DFT results

At the DD-r2SCAN level, a carbon self-interstitial complexed with a carbon self-interstitial in cubic diamond (C) (charge-state-specific ground-state geometry) shows a (0/1-) defect level above the top of the valence band of 4.88 eV, a pressure coefficient of the (0/-1) transition level relative to the valence band maximum of 11 meV/GPa and a pressure dependence of the (0/-1) level depth below EC, d(EC − ET)/dP of -6 meV/GPa.